Simulation summary

Task: estimate the r2SCAN+rVV10 result for the reaction RuCp2 → Ru(C5H5)* + C5H5* (RuCp2 = bis(cyclopentadienyl)ruthenium) on bare Mo(110) surface (cell footprint 1.12 nm²) (remark: this method missed its lab check on barriers; a higher saddle may lie on the way; crowded by its periodic images; the adsorbed molecule has a nearly broken bond).
Answer: energy barrier with respect to the adsorbed state 1.03 eV

Task: estimate the B2GP-PLYP-D3(BJ)//ωB97X-D3(BJ) result for the TaO(NH₂)₂⁻ + NH₂ channel of dissociative attachment to TaO(NH₂)₃ in the gas phase (remark: not checked against measurements).
Answer: thermodynamic energy threshold E_thr at 0 K 3.66 eV